{"compound": "monoclinic Cd2ZnTe3", "space_group": "Cc", "method": "r2SCAN+rVV10", "lattice contribution to the thermal conductivity along a at 300 K (Boltzmann transport, r2SCAN functional) [W m⁻¹ K⁻¹]": 4.20, "r2SCAN lattice thermal conductivity κ_L in the b direction at 300 K from the phonon Boltzmann equation [W m⁻¹ K⁻¹]": 3.79, "c-axis κ_lat at 300 K from first-principles Boltzmann transport (r²SCAN) [W m⁻¹ K⁻¹]": 3.83, "thermal-conductivity-weighted median phonon mean free path at 300 K from r2SCAN BTE calculations [nm]": 156.0, "directionally averaged lattice thermal conductivity κ_l at 300 K for a monoisotopic composition (Peierls–Boltzmann equation, r2SCAN) [W m⁻¹ K⁻¹]": 3.98, "four-phonon (4ph) share of scattering among the phonons responsible for heat transport at 300 K from the Peierls–Boltzmann equation in r2SCAN [%]": 22.0}